Formula & Space group & Method & Mean atomic volume [A^3/atom] \\
\hline
HfTiO4 & I-4m2 & PET-OMAD-S (machine-learned potential) & 12.6 \\